We ran r2SCAN on HSE06 geometries on Y on Hf's site next to Zr on Hf's site in monoclinic HfO2 (P21/c) (charge +1, spin 1, about C1 symmetry, nucleus: Hf with 7 O at 2.06 to 2.18 Å, 2.17 Å from the atom with the most spin) and found that its net spin within the atom's Voronoi cell is -0.015 electrons.
When the band of the O-H stretch of hydrogen-bonded OH bonded to Hf and Si (one mode per cell) at the reacting site before the step O-HfCl3* + O → O-HfOCl2* + Cl (earlier: HfCl4 binds at O-H and loses Cl as HCl) on α-cristobalite SiO2(101) surface with 4.9 single silanol groups per nm² (cell area 1.6 nm²) is calculated with rev-vdW-DF2, the ⟨d⟩ of the stretching bonds is 0.990 Å.
When a Br atom (bonded to 3 Y of the surface) of reacted HBr (split into Br (on Y) and H (on O)) on bare bixbyite Y2O3(111) (coverage 0.52 per nm²) is calculated with PBEsol ΔSCF on r2SCAN+rVV10 geometries (remark: not checked against measurements; other products may be lower), the Br 3d5/2 XPS chemical shift referenced to the Br atom bonded to H in the free HBr molecule is -3.58 eV.
We ran CCSD(T)//ωB97X-D3(BJ) on the gas-phase EI fragmentation pathway OsO3F2 + e⁻ → OsO2F2 + O⁺ + 2e⁻ (remark: not checked against measurements; a large triples correction) and found that its E_th (thermochemical, 0 K) is 17.13 eV.
We ran ωB97X-D3(BJ) on the gas-phase abstraction Ti(N(CH3)2)2Cl2 + SiCl3 → Ti(N(CH3)2)2Cl + SiCl4 and found that its entropy of activation at 298 K with respect to the free reactants (doublet channel, 1 bar standard state) is -203.4 J/(mol K) and its zero-point energy correction to the activation enthalpy from separated reactants (doublet pathway) is 3.3 kJ/mol.
When a Ge-on-Zn substitution (GeZn) in zinc-blende ZnSe (F-43m, #216) (ground-state configuration in each charge state) is calculated with hybrid DFT (HSE06) (remark: not checked against measurements), the formation energy change ΔE_form of the defect in charge state 0 for a -1.5% hydrostatic change in cell volume is 93 meV, the formation energy change ΔE_form of the defect in charge state 0 for a +1.5% hydrostatic change in cell volume is -90 meV, the E_form(ε_biax = -2%) − E_form(ε_biax = 0), (001) plane, q = 0 is 94 meV, the E_form(ε_biax = +2%) − E_form(ε_biax = 0), (001) plane, q = 0 is -111 meV, the formation energy relative to the unstrained crystal at -1% strain under [110] uniaxial stress, defect charge 0 is 21 meV and the formation energy relative to the unstrained crystal at +1% strain under [110] uniaxial stress, defect charge 0 is -32 meV.
When a surface Ga atom (bonded to 3 N, and to Cl of the adsorbate; 0.1 Å below the adsorbate-free surface's top heavy atom; Ga-N 1.88 to 1.97 Å, Ga-adsorbate Cl 2.52 Å) beside intact adsorbed Si2Cl6 on pristine GaN(10-10) (areal coverage of 1.01 per square nanometer) is calculated with r2SCAN ΔSCF on r2SCAN+rVV10 geometries (remark: its lab check passed, but had no case like this; partly dissociated, with a bond stretched by over 18%; at best metastable, as a reacted form is lower), the Ga 2p3/2 relative binding energy (substrate line set to zero) is 1.42 eV, the Ga 2p3/2 XPS shift due to initial-state effects, measured from the substrate's own peak is 1.39 eV and the Ga 2p3/2 core-level shift from the substrate line (final-state part only) is 0.03 eV.
We ran DFT (r2SCAN) on a substitutional Al impurity neighboring interstitial C (Al(Si)–C(i)) in diamond cubic silicon (total magnetic moment 0 μB for q = +1 and 1 μB for q = 0, metastable configuration at q = +1) (remark: the same atoms are lower as another defect; one charge would lose its carrier to a band; this method missed its lab check) and found that its charge-state transition level (1+/0) referenced to the VBM is -0.20 eV and its charge-state transition level (1+/0) under the CBM is 0.98 eV.
We ran r2SCAN+rVV10 on an NbOI2-type monolayer of NbOF2 (second-lowest form kept from a search in a 2×1 cell, on the polar form's lattice, space group Pmm2) (remark: not checked against measurements; only roughly relaxed, and may have returned to the polar or another known form) and found that its energy referenced to the polar configuration is 0.0 meV per 8-atom cell, its unsigned electrostatic potential step across it is 0.00 V and its thickness t between the top and bottom planes of atoms is 3.15 Å.
When an ordered monolayer of the phosphonic acid C12H24F3O3P (R-PO(OH)2 → RPO3H* + ½ H2, R = 12,12,12-trifluorododecyl) on clean Co(0001) single-crystal surface is calculated with BEEF-vdW on rev-vdW-DF2 geometries (remark: this kind of calculation missed its lab check), the packing density with the lowest energy per molecule among 3.17, 3.81 and 4.76 is 4.76 molecules/nm².
When the formation of Al(CH3CH(CH2)CH3)3* and F* from Al(CH3CH(CH2)CH3)3F* on the RuAl(100) slab terminated by Al atoms is calculated with harmonic transition-state theory on r2SCAN+rVV10//rev-vdW-DF2 (remark: the same calculation in rev-vdW-DF2 missed its lab check on barriers; only an estimate, as no saddle converged), the log10 of the backward rate constant in site⁻¹ s⁻¹ at 300 °C and unit coverages is 0.9.
We ran rev-vdW-DF2 on the reaction AlH3(N(CH3)3)* → AlH2(N(CH3)3)* + H* on Al/Co-terminated CoAl(110) precovered with 3.3 CH2CHCH2 per nm² (surface cell area 0.91 nm²) and found that its stretched Al-H bond length in the TS geometry (bond breaking) is 2.43 Å, its magnitude of the TS imaginary frequency with the slab atoms held fixed is 459 cm-1, its q_Bader(ads) at the TS is 0.28 e and its ΔZPE‡ (forward) is -0.05 eV.
When the gas-phase reaction SiHCl2I + HI → SiHClI2 + HCl is calculated with ωB97M-V//ωB97X-D3(BJ), the ΔH of reaction at 298 K is 18.9 kJ/mol, the molar Gibbs energy change on reaction at 100 °C and a pressure of 1 bar is 19.7 kJ/mol, the molar Gibbs energy change on reaction at 200 °C and a pressure of 1 bar is 20.1 kJ/mol, the molar Gibbs energy change on reaction at 300 °C and a pressure of 1 bar is 20.5 kJ/mol and the molar Gibbs energy change on reaction at 400 °C and a pressure of 1 bar is 21.0 kJ/mol.
When a Li-on-Mg substitution neighboring a Mg vacancy (LiMg–VMg) in magnesia (MgO) (Fm-3m, #225) (charge -1, spin 1, about C2v symmetry, nucleus: Mg with 6 O at 2.03 to 2.15 Å, 2.1 Å from the atom with the most spin, mean of 2 alike) is calculated with hybrid DFT (HSE06) (remark: the isotropic part lacks core polarization), the ²⁵Mg principal hyperfine coupling constant of smallest magnitude is 0.98 MHz, the ²⁵Mg principal hyperfine coupling constant of intermediate magnitude is 1.40 MHz and the principal value of A(²⁵Mg) with the greatest magnitude is 1.42 MHz.
We ran DFT (r2SCAN) on a Ga atom (bonded to 5 O; 2.71 Å from the defect) at an O vacancy holding two H (charge +2; as one H on metal and a hydroxyl; the missing O was bonded to 3 Ga; nearest metals Ga at 1.9 Å, Ga at 2.3 Å, Ga at 2.5 Å, Ga at 2.7 Å and Ga at 2.9 Å) in a-Ga2O3 (remark: not checked against measurements; a learned potential made the glass; without the cell's charged background, about 0.2 eV higher per unit of positive charge; with the core hole its sign may differ) and found that its initial-state gallium 1s core-electron binding energy minus its mean value in the film without defects is 0.44 eV and its initial-state contribution to the Ga 1s binding energy shift, referenced to the same atom with no defect present is 0.45 eV.
When a slab model of the orthorhombic Pca21 ZrO2 (001) surface (free-standing, 6 cation layers) (c as polar axis, N and F replacing O on the (+) and (−) surfaces respectively, 1 each per 27 Å² cell) is calculated with one-shot HSE06 on r2SCAN+rVV10 orbitals and geometries (remark: not checked against measurements; rough, as the bare film leaves this phase), the energy change from the bare film (per pair of charges put on the faces, taking up HF and NH3 and giving off H2O, negative if favorable) is 2.491 eV.